formula  space group  lab value  functional  result
monoclinic NiP2Se6  C2  -  r2SCAN+rVV10  electron effective mass m* 1.20 m_e
Hg3AsI3  Pm  -  r2SCAN+rVV10 shifted to the HSE06 gap  refractive index for 589 nm light polarised parallel to the b-axis 2.98; refractive index at 589 nm at 50° to the c axis 3.07; refractive index n at 39° from [100] (λ = 589 nm) 3.13
Cs2LiAlSb2  Ibam  -  r2SCAN+rVV10  electron effective mass m* 0.55 m_e
tetragonal La2IrPt3Sn4  P-4m2  -  DFT (r2SCAN)  mean La Bader volume 22.7 Å3; mean Ir Bader volume 24.5 Å3; mean Pt Bader volume 25.7 Å3; mean Sn Bader volume 19.6 Å3
cubic NiPtZnIn  F-43m  -  DFT (r2SCAN)  volume-normalized absorption cross section of a small nanosphere in water (400–700 nm) 22 μm²/μm³; volume-normalized absorption cross section of a small nanosphere in water (700–1350 nm) 7.4 μm²/μm³
orthorhombic UB2C  Pmma  -  DFT (r2SCAN)  absorptive part of the interband relative permittivity at 0.5 eV 40; absorptive part of the interband relative permittivity at 0.75 eV 35; absorptive part of the interband relative permittivity at 1 eV 31; absorptive part of the interband relative permittivity at 1.25 eV 22; absorptive part of the interband relative permittivity at 1.5 eV 20; absorptive part of the interband relative permittivity at 2 eV 18
tetragonal Ca2Lu2Sn2O  I4/mmm  -  DFT (r2SCAN)  Drude plasma energy ħΩ_p 1.23 eV; root-mean-square Fermi velocity 4.70 ×10⁵ m/s; ρλ 169 ×10⁻¹⁶ Ω m²; minimum plasma frequency 0.88 eV; max. plasma freq. 1.37 eV; product of resistivity and electron mean free path along the most favourable axis 140 ×10⁻¹⁶ Ω m²
Cu5GeP  P4/mmm  -  DFT (r2SCAN)  elastic stiffness C11 217 GPa; elastic stiffness C12 73.6 GPa; elastic stiffness C13 117 GPa; elastic stiffness C33 179 GPa; elastic stiffness C44 71.7 GPa; elastic stiffness C66 32.2 GPa
triclinic KFeAs2O7  P-1  density 3.799 g/cm³ (single crystal, calculated from X-ray cell, X-ray diffraction)  r2SCAN+U  shear modulus of elasticity 30.3 GPa; E 73.7 GPa; Poisson's coefficient ν 0.21; crystallographic density D_x 3.77 g/cm^3; bulk modulus (K) 42.4 GPa; A_U 0.74
tetragonal Cs2ScI5  I4mm  -  r2SCAN+rVV10 shifted to the HSE06 gap  ordinary index n_o at 589 nm (E ⊥ c) 1.96; refractive index along the c axis at 589 nm 1.93
orthorhombic OsCl2F2  Cmmm  -  r2SCAN+rVV10  cohesive energy E_c including the spin-orbit interaction 3.84 eV/atom
monoclinic Ca2GaBr  P2_1/m  -  r2SCAN+rVV10  abs(C_Q) for Br 4.69 MHz; maximum bromine nuclear quadrupole resonance (NQR) frequency 2.65 MHz